First-principles data

Task: estimate the ωB97M-V//ωB97X-D3(BJ) result for gaseous Se(CF3)2 (name: bis(trifluoromethyl)selenium) (remark: not checked against measurements).
Answer: adiabatic ionization energy 10.11 eV, adiabatic electron affinity 0.77 eV and anion vertical detachment energy 2.79 eV

Task: estimate the CCSD(T)//ωB97X-D3(BJ) result for gaseous TaI5 (name: tantalum pentaiodide) (remark: not checked against measurements).
Answer: adiabatic ionization energy (the cation is rearranged) 8.17 eV and adiabatic electron affinity 3.08 eV

Q: What does ωB97M-V//ωB97X-D3(BJ) give for gaseous NiCl(NHMe2) (name: chloro(dimethylamine)nickel) (remark: not checked against measurements)?
A: The adiabatic ionization energy is 7.61 eV.

Task: estimate the ωB97M-V//ωB97X-D3(BJ) result for gaseous SiOCl (name: chlorooxosilicon).
Answer: adiabatic ionization energy 9.27 eV

Q: What does ωB97M-V//ωB97X-D3(BJ) give for gaseous Pt(OH)2 (name: dihydroxoplatinum) (remark: not checked against measurements; a ground state's spin is unsure)?
A: The adiabatic ionization energy is 9.65 eV, the vertical electron affinity is 2.17 eV and the adiabatic electron affinity is 2.44 eV.

Task: estimate the B2GP-PLYP-D3(BJ)//ωB97X-D3(BJ) result for gaseous BFI2 (name: fluorodiiodoborane) (remark: not checked against measurements).
Answer: adiabatic ionization energy (the cation is rearranged) 9.49 eV, adiabatic electron affinity 0.84 eV and anion vertical detachment energy 2.01 eV

Q: What does CCSD(T)//ωB97X-D3(BJ) give for gaseous TiCl3Br (name: bromotrichlorotitanium) (remark: not checked against measurements)?
A: The adiabatic ionization energy is 10.86 eV.

Task: estimate the r2SCAN-D4//ωB97X-D3(BJ) result for gaseous BH2Et (name: ethylborane).
Answer: adiabatic ionization energy 9.85 eV

Task: estimate the PBE0-D3(BJ)//ωB97X-D3(BJ) result for gaseous RuO2F (name: fluorodioxoruthenium) (remark: not checked against measurements; the double hybrid and the other functionals disagree; a ground state's spin is unsure).
Answer: adiabatic ionization energy 10.80 eV

Task: estimate the r2SCAN-D4//ωB97X-D3(BJ) result for gaseous 2-C5F8 (name: octafluoro-2-pentyne).
Answer: adiabatic ionization energy 11.11 eV

Q: What does r2SCAN-D4//ωB97X-D3(BJ) give for gaseous imidazole?
A: The adiabatic ionization energy is 8.60 eV.

Task: estimate the B2GP-PLYP-D3(BJ)//ωB97X-D3(BJ) result for gaseous GaBr (name: gallium monobromide) (remark: not checked against measurements).
Answer: adiabatic ionization energy 9.54 eV, vertical electron affinity 0.15 eV, adiabatic electron affinity 0.28 eV and anion vertical detachment energy 0.39 eV

Q: What does PBE0-D3(BJ)//ωB97X-D3(BJ) give for gaseous CoCp(CO) (name: carbonyl(cyclopentadienyl)cobalt) (remark: a ground state's spin is unsure)?
A: The adiabatic ionization energy is 7.27 eV.

Q: What does PBE0-D3(BJ)//ωB97X-D3(BJ) give for gaseous OsOF (name: fluorooxoosmium) (remark: not checked against measurements; a ground state's spin is unsure)?
A: The adiabatic ionization energy is 9.53 eV.

Q: What does ωB97M-V//ωB97X-D3(BJ) give for gaseous Ru(OH)2 (name: dihydroxoruthenium) (remark: not checked against measurements; a ground state's spin is unsure)?
A: The adiabatic ionization energy is 8.68 eV.

Q: What does r2SCAN-D4//ωB97X-D3(BJ) give for gaseous AlCl3(C2H4) (name: trichloro(ethylene)aluminium) (remark: not checked against measurements; DFT may falsely share the charge between the ion's pieces)?
A: The adiabatic ionization energy (the cation is in loosely held pieces) is 9.85 eV.